Simulation summary

* Ba1 Ca4 Te5 (C2/m), at a temperature of 600 K: r2SCAN+rVV10 lattice thermal conductivity 1.9 W/(m·K), κ_L (isotopically pure) 1.9 W/(m·K), lattice thermal conductivity at a grain size of 100 nm 1.4 W/(m·K), lattice contribution to the thermal diffusivity 1.6 mm²/s, volumetric heat capacity at constant volume 1.20 MJ/(m³ K), heat-capacity-weighted anharmonic phonon linewidth as a percentage of frequency 4.2
* K2PrBr5 (Pnma), at 300 K: r2SCAN+rVV10 lattice thermal conductivity 0.58 W/(m·K), κ_L (isotopically pure) 0.58 W/(m·K), lattice thermal conductivity at a grain size of 100 nm 0.51 W/(m·K), lattice contribution to the thermal diffusivity 0.45 mm²/s, volumetric heat capacity at constant volume 1.28 MJ/(m³ K), heat-capacity-weighted anharmonic phonon linewidth as a percentage of frequency 4.8
* Ca3Ga2N4 (C2/m), at 300 K: r²SCAN a-axis lattice thermal conductivity 8.3 W/(m·K), κ_ph ∥ b 12 W/(m·K), phonon thermal conductivity parallel to c 8.7 W/(m·K)
* As1 K1 Sn1 (P6_3mc), at a temperature of 600 K: r2SCAN+rVV10 lattice thermal conductivity 1.6 W/(m·K), κ_L (isotopically pure) 1.6 W/(m·K), lattice thermal conductivity at a grain size of 100 nm 1.3 W/(m·K), lattice contribution to the thermal diffusivity 1.2 mm²/s, volumetric heat capacity at constant volume 1.32 MJ/(m³ K), heat-capacity-weighted anharmonic phonon linewidth as a percentage of frequency 3.7
* B2 Be1 C2 (Pmmn), at a temperature of 600 K: r²SCAN lattice thermal conductivity 50 W/(m·K), κ_L (isotopically pure) 52 W/(m·K), lattice thermal conductivity at a grain size of 100 nm 33 W/(m·K), lattice contribution to the thermal diffusivity 12 mm²/s, volumetric heat capacity at constant volume 4.07 MJ/(m³ K), heat-capacity-weighted anharmonic phonon linewidth as a percentage of frequency 1.1
* HfZr2Ni4Sb4 (I-42m), at 600 K: r²SCAN a-axis lattice thermal conductivity 3.8 W/(m·K), κ_ph ∥ b 3.8 W/(m·K), phonon thermal conductivity parallel to c 4.0 W/(m·K)
* Co1 Ge1 O6 Te1 (P-31c), at a temperature of 300 K: r2SCAN+U lattice thermal conductivity 13 W/(m·K), κ_L (isotopically pure) 13 W/(m·K), lattice thermal conductivity at a grain size of 100 nm 7.8 W/(m·K), lattice contribution to the thermal diffusivity 4.7 mm²/s, volumetric heat capacity at constant volume 2.74 MJ/(m³ K), heat-capacity-weighted anharmonic phonon linewidth as a percentage of frequency 1.1
* tetragonal FeS, at a temperature of 600 K: r2SCAN+rVV10 lattice thermal conductivity 3.9 W/(m·K), κ_L (isotopically pure) 4.0 W/(m·K), lattice thermal conductivity at a grain size of 100 nm 3.0 W/(m·K), lattice contribution to the thermal diffusivity 1.8 mm²/s, volumetric heat capacity at constant volume 2.19 MJ/(m³ K), heat-capacity-weighted anharmonic phonon linewidth as a percentage of frequency 3.1
* zircon-type ErVO4, at a temperature of 300 K: r²SCAN lattice thermal conductivity 7.8 W/(m·K), κ_L (isotopically pure) 7.8 W/(m·K), lattice thermal conductivity at a grain size of 100 nm 5.4 W/(m·K), lattice contribution to the thermal diffusivity 3.3 mm²/s, volumetric heat capacity at constant volume 2.37 MJ/(m³ K), heat-capacity-weighted anharmonic phonon linewidth as a percentage of frequency 2.1
* Mg3MnSe4 (Pmn21), at 300 K: r2SCAN+rVV10 lattice thermal conductivity 13 W/(m·K), κ_L (isotopically pure) 13 W/(m·K), lattice thermal conductivity at a grain size of 100 nm 6.1 W/(m·K), lattice contribution to the thermal diffusivity 8.6 mm²/s, volumetric heat capacity at constant volume 1.49 MJ/(m³ K), heat-capacity-weighted anharmonic phonon linewidth as a percentage of frequency 0.92
* S2 Se3 Sr6 Te1 (C2/m), at a temperature of 300 K: r2SCAN+rVV10 lattice thermal conductivity 5.0 W/(m·K), κ_L (isotopically pure) 5.1 W/(m·K), lattice thermal conductivity at a grain size of 100 nm 3.2 W/(m·K), lattice contribution to the thermal diffusivity 3.8 mm²/s, volumetric heat capacity at constant volume 1.31 MJ/(m³ K), heat-capacity-weighted anharmonic phonon linewidth as a percentage of frequency 1.3
* Li2In2SiS6 (Cc), at 300 K: r²SCAN lattice thermal conductivity 2.1 W/(m·K), κ_L (isotopically pure) 2.1 W/(m·K), lattice thermal conductivity at a grain size of 100 nm 1.3 W/(m·K), lattice contribution to the thermal diffusivity 1.3 mm²/s, volumetric heat capacity at constant volume 1.62 MJ/(m³ K), heat-capacity-weighted anharmonic phonon linewidth as a percentage of frequency 2.4